Computed values

Crystal  System  Method  Calculated band gap [eV]
chalcopyrite NaPN₂ (110) surface  10.5 Å thick film  LDA  2.89